Simulation summary

grain-boundary N in fcc Au, S11 (113)[1$\bar{1}$0] symmetric tilt boundary (one solute atom per 0.71 nm²) was studied in r2SCAN (remark: not checked against measurements), where its free-surface segregation energy from an interstitial site in bulk Au (negative if bound) (solute left where the cleavage finds it) equals -0.83 eV.